Calculated properties

| Crystal | Space group | System | Functional | Theoretical smallest direct gap [eV] |
|---|---|---|---|---|
| rhombohedral AlBN<sub>2</sub> | R3m, no. 160 | at 5 GPa | HSE06 | 5.207 |